Within DFT-r2SCAN, a boron substitutional on silicon (B<sub>Si</sub>) (site 2 of 4) in CSi<sub>7</sub> in P-4m2, tetragonal (1 out of 28) is found to have a density of states within about 0.4 eV of the Fermi energy of 0.105 states/eV per atom. A two-dimensional crystal of Ge<sub>3</sub>Si<sub>3</sub>P<sub>4</sub>As<sub>2</sub> was studied in DFT-PBEsol (remark: doubtful), where its valence band maximum below the vacuum level equals 5.52 eV. Within MACE-MPA-0 (machine-learned potential), the rock-salt MgS(110) surface in Fm-3m, cubic (d<sub>slab</sub> = 20.1 Å) is found to have a surface energy γ of 0.81 J m-2. Within WC, a neutral vacancy on the silicon sublattice (V<sub>Si</sub>) in alpha-cristobalite SiO<sub>2</sub> (24-atom host supercell, O-rich regime) (remark: doubtful: it includes the strain energy of another functional's geometry) is found to have a defect formation energy of 7.59 eV.